Simulation summary

a T-phase (P42/nmc) Hf0.5Zr0.5O2 (112) film with 8 layers of metal ions and vacuum on both sides (indexed on a 3.6 × 3.6 × 5.2 Å cell, Hf and Zr in alternate planes, with 1 × (O replaced by 2 F) on each face per 37 Å² cell) was studied in r²SCAN+rVV10 (remark: not checked against measurements; it may have no barrier to the lower form; only metastable), where its Δd_7,8/d_bulk (cation layers counted from the higher-vacuum-level face) equals -10.2 %.